## orthorhombic Ru6 Si5 V1 (Cmmm)
r2SCAN results
NN Ru–Si separation: 2.50 angstrom
NN V–Ru separation: 2.55 angstrom

## monoclinic In2 La3 Zn2 (C2/m)
r2SCAN results
magnetization M: 0.1 μB/atom

## hexagonal La2 P2 Pd1 (P63/mmc)
r2SCAN results
absorption cross section per particle volume (C_abs/V) for a small sphere immersed in water, 400 to 700 nm: 12 μm²/μm³
absorption cross section per particle volume (C_abs/V) for a small sphere immersed in water, 700 to 1350 nm: 3.6 μm²/μm³

## monoclinic Ag1 In3 Zn1 (P21/m)
r2SCAN results
ħω_p (intraband, unscreened): 7.08 eV
minimum unscreened plasma energy over polarizations: 5.94 eV
lowest-energy plasmon: 10.72 eV
plasmonic figure of merit −ε′/ε″ at 633 nm: 1.6
percentage of solar radiation absorbed by an opaque slab: 15 %
VLT (10 nm film): 16 %

## tetragonal Au4 Ca2 Si3 Zn1 (P-4m2)
r2SCAN results
density of states at the Fermi energy including spin-orbit interaction: 0.37 per eV per atom

## monoclinic Dy2 K3 O6 Y1 (C2/m)
r2SCAN results
electron mass 2° off the ab-plane normal: 0.67 m_e
electron effective mass perpendicular to that direction: 0.68 m_e

## Sc3TaO7 (Cmcm)
r2SCAN results
avg. Bader charge (Sc): 2.14 e
avg. Bader charge (Ta): 3.04 e
avg. Bader charge (O): -1.35 e

## cubic In1 Zn1 Zr6 (Pm-3)
r2SCAN results
density of states at the Fermi energy: 0.38 per eV per atom

## Mg4MnN4 (P-1)
r2SCAN results
conduction-band effective mass: 1.80 m_e

## BaTiO3 (P63/mmc)
r2SCAN results
NN Ti–O separation: 1.97 angstrom
NN Ba–O separation: 2.88 angstrom

## orthorhombic Ag2 La3 Sn1 (Cmmm)
r2SCAN results
spontaneous magnetization: 0.052 T
spin polarization at the Fermi level: 27 %

## orthorhombic Co1 Mg2 (Fddd)
r2SCAN results
avg. Bader charge (Mg): 1.39 e
avg. Bader charge (Co): -2.78 e

## BaTiNiP2 (I-4m2)
r2SCAN results
E above hull: 8 meV atom⁻¹
cohesive energy E_c: 4.79 eV/atom
density: 5.03 g/cm³

## Y5In3 (P63/mcm)
r2SCAN results
avg. Bader charge (Y): 1.35 e
avg. Bader charge (In): -2.24 e

## orthorhombic Au1 Ba1 La1 O3 (Cmcm)
HSE06 results
calculated energy gap: 3.5 eV

## tetragonal C1 Ge1 Sc2 Y1 (P4/mmm)
r2SCAN results
interband imaginary permittivity ε″ at 0.5 eV: 0.24
interband imaginary permittivity ε″ at 0.75 eV: 4.4
interband imaginary permittivity ε″ at 1 eV: 17
interband imaginary permittivity ε″ at 1.25 eV: 16
interband imaginary permittivity ε″ at 1.5 eV: 19
interband imaginary permittivity ε″ at 2 eV: 14